Computed values

Q: What does PBEsol ΔSCF on r2SCAN+rVV10 geometries give for a surface Si atom (bonded to 3 Si, and to O of the adsorbate; 0.4 Å below the adsorbate-free surface's top heavy atom) beside intact adsorbed Mo(CO)6 on bare Si(100), with buckled dimers (p(2×2)) (coverage 0.85 per nm²) (remark: its lab check passed, but had no case like this; at best metastable, as a reacted form is lower)?
A: The BE(Si 2p3/2) relative to E_vac of the surface prior to adsorption (single-line experimental calibration) is 105.31 eV and the Si 2p3/2 core-level shift with respect to the substrate line is 0.97 eV.

Task: estimate the HSE06 hybrid DFT result for monoclinic ZrO2 of space group P21/c doped with Ta at a 6.25% cation-site fraction and N at a 3.12% anion-site fraction (stress-free, one quasi-random Zr30Ta2O62N2 cell).
Answer: one third of the trace of the static dielectric tensor at fixed strain 19.8, ε_min^S (static, smallest principal value) 16.4, median principal value of the static relative permittivity tensor, constant strain 21.1 and largest principal static dielectric constant at fixed strain 22.1

Task: estimate the r2SCAN+rVV10 result for Co_2 on TiN(111):O, with O in all sites of the next N layer (lowest flat-lying form) (remark: its magnetic state differs between methods; an idealized termination).
Answer: minimum Co-Co interatomic distance in the cluster 3.19 Å, distance to the nearest surface O atom 1.93 Å, cluster net charge from Bader analysis 1.77 e, μ_spin(cluster), Hirshfeld 0.0 μB and E_adh (vs. isolated cluster at its as-adsorbed geometry, positive if bound) 4.46 eV

Task: estimate the transition-state theory with Eckart tunneling on r2SCAN-D4//ωB97X-D3(BJ) result for the gas-phase abstraction Pt(CH3)2(cod) + H → Pt(CH2)(CH3)(cod) + H2 (cod: 1,5-cyclooctadiene) (remark: not checked against measurements).
Answer: log₁₀ of the second-order rate constant (cm³ molecule⁻¹ s⁻¹) in the infinite-pressure limit at 100 °C -10.3, log₁₀ of the second-order rate constant (cm³ molecule⁻¹ s⁻¹) in the infinite-pressure limit at 200 °C -10.3, log₁₀ of the second-order rate constant (cm³ molecule⁻¹ s⁻¹) in the infinite-pressure limit at 300 °C -10.3 and log₁₀ of the second-order rate constant (cm³ molecule⁻¹ s⁻¹) in the infinite-pressure limit at 400 °C -10.3

Task: estimate the ωB97M-V//ωB97X-D3(BJ) result for gaseous GaCl3(PH3) (name: trichloro(phosphine)gallium) (remark: not checked against measurements).
Answer: vertical IP 10.93 eV, electron affinity (adiabatic, anion in loosely held pieces) 1.45 eV and vertical detachment energy (VDE) of the anion as a loosely bound fragment complex 3.38 eV

Q: What does HSE06 hybrid DFT give for an O dangling bond (backed by one Si) with Cl in place of the O near the interface of SiO2 on the polar faces of 4H-SiC (3.3 Å into the amorphous SiO2 from interface 1, the Si face, (0001), of 4H-SiC against SiO2) (remark: one site in one model; shallow levels aren't counted)?
A: The stable net charge throughout the forbidden gap of the 4H polytype of SiC is 0.00 e.

Q: What does HSE06 ΔSCF on r2SCAN+rVV10 geometries give for a C atom (in a molecule with no bond to the surface; bonded to H, C and 2 Co) of intact adsorbed dicobalt hexacarbonyl tert-butylacetylene on non-crystalline SiO2 carrying 4.1 Si-CH3 terminations per nm² of surface (coverage 0.69 per nm²) (remark: its lab check passed, but had no case like this; one small patch, and a learned potential made the glass)?
A: The BE(C 1s) relative to E_vac of the surface prior to adsorption (single-line experimental calibration) is 289.06 eV.

Q: What does r2SCAN+rVV10 give for polar o-Hf0.25Zr0.75O2 with 12.5% of the cations replaced by Y and 3.12% of the O sites left vacant as compensation (stress-free, one quasi-random Zr21Hf7Y4O62 cell, single domain, axis 1 the long one and 3 along the polarization as counted from fluorite) (remark: not checked against measurements; a more distorted form of the stress-free polar phase is lower)?
A: The piezoelectric coefficient e33 is -0.92 C/m², the piezoelectric coefficient e31 is 0.03 C/m², the piezoelectric coefficient e32 is -1.07 C/m², the piezoelectric coefficient e15 is 0.22 C/m² and the piezoelectric coefficient e24 is 0.78 C/m².

Q: What does ωB97M-V/SMD//B3LYP-D4 give for the second intermediate in the aqueous cleavage of the Si-N bond of Si(OH)3-N(SiH3)2 (a cluster model of silicon nitride) by HF with acetic acid (3 further explicit waters, etchant at 1 mol/L, its parts already together, associative path; at this point: adduct)?
A: The Si-N Wiberg bond order (bond to the leaving group) is 0.42, the IAO net charge q(Si) of the central atom is 1.88 e, the leaving N atom charge (IAO) is -1.10 e and the Wiberg bond index of the newly formed Si–F bond is 0.48.

Task: estimate the LAK on r2SCAN geometries result for an O atom (bonded to 2 In and 1 Zn; 3.23 Å from the defect) at an O vacancy (charge +2; the missing O was bonded to 3 In; nearest metals In at 2.3 Å, In at 2.5 Å, In at 2.7 Å, Ga at 3.2 Å and Ga at 3.6 Å) in a-InGaZnO4 (low density, 4.75 g/cc) (remark: such values missed their lab check; a learned potential made the glass).
Answer: oxygen-17 quadrupolar coupling C_Q 5.25 MHz

Task: estimate the HSE06 (partly with r2SCAN force constants) + T-matrix and Boltzmann transport result for Na on Si's site in beta-Si3N4 (P63/m) (charge -3, no free-carrier scattering, 1e20 defects/cm³) (remark: the same calculation in r2SCAN missed its lab check on dopants that give free carriers; the defect's scattering is probably a little low; this method makes the pure crystal's conductivity far too high).
Answer: average rate of phonon scattering by defects at 2 THz 4.0 ns⁻¹, average rate of phonon scattering by defects at 3 THz 68 ns⁻¹, average rate of phonon scattering by defects at 4 THz 230 ns⁻¹, average rate of phonon scattering by defects at 6 THz 300 ns⁻¹, average rate of phonon scattering by defects at 8 THz 220 ns⁻¹ and average rate of phonon scattering by defects at 12 THz 180 ns⁻¹

Q: What does ωB97M-V/SMD//B3LYP-D4 give for OH⁻ attack on a Si(NH2)3-NHCH3 cluster representing SiCN with Si–N bond rupture in aqueous medium (3 further explicit waters, etchant at 1 mol/L, associative path) (remark: this method missed its lab check; ωB97M-V's Si-N barriers are far below those from measured etch rates)?
A: The maximum Gibbs energy rise from the reactants or any minimum to a later transition state at 25 °C is 75.2 kJ mol⁻¹, the per-bond log10 TST rate (rate in s⁻¹) for 1 M etchant at T = 25 °C is -0.4 and the dilute-limit log k at 25 °C (k = second-order Eyring rate constant per bond in M⁻¹ s⁻¹) is -0.4.

Q: What does r2SCAN meta-GGA give for the point defect Co_Si in sinoite (Si2N2O) (in its lowest form at each charge) (remark: not checked against measurements)?
A: The relaxation volume in charge state 0 is 7.0 Å3.

Q: What does DD-r2SCAN give for the point defect Cu_C in C (Fd-3m) (net spin 3 μB at charge 0 and 2 μB at charge -1) (remark: such values missed their lab check)?
A: The emission FWHM at 0 K for electron capture in charge state 0 is 0.20 eV and the luminescence band width at 0 K for capture of a hole by the defect with charge -1 is 0.23 eV.

Q: What does ωB97M-V//r2SCAN+rVV10 give for the reaction Si-H* + GeH4 → Si-GeH3* + H2 on hydrogen-passivated Si0.5Ge0.5(100)-(2×1) surface with a single H on every dimer atom (1.22 nm² cell) (remark: not checked against measurements; one random arrangement of the alloy; other bonds change too)?
A: The ΔE, separated reactants → adsorbed products is -0.30 eV, the reaction energy to the fully separated products, referenced to the separated reactants is -0.25 eV and the desorption energy of the gaseous by-product is 0.04 eV.

Q: What does PBEsol + transition-state theory with r2SCAN vibrations give for PdSi (Pnma) (stoichiometric crystal) (remark: the same calculation in r2SCAN missed its lab check on diffusion in compounds; a lower path may exist)?
A: The activation energy for net-transport (non-tracer) diffusion of whole formula units along the c axis at 300 °C is 2.60 eV, the log10 of the mass-transport (not tracer) diffusion coefficient of whole formula units in cm²/s at 100 °C along the c axis is -36.7, the log10 of the mass-transport (not tracer) diffusion coefficient of whole formula units in cm²/s at 300 °C along the c axis is -24.4 and the log10 of the mass-transport (not tracer) diffusion coefficient of whole formula units in cm²/s at 400 °C along the c axis is -21.0.